Computed values

r²SCAN predicts that Y5Ni6In11 (space group Cmmm) has a (ρλ)_max (worst transport axis) of 63.7 ×10⁻¹⁶ Ω m².